Simulation summary

MACE-MPA-0 (machine-learned potential) predicts that orthorhombic ordered Sn₀.₂₅Si₀.₂₅Ge₀.₅ (No. 26) has a volume of 25.1 Å³ per atom.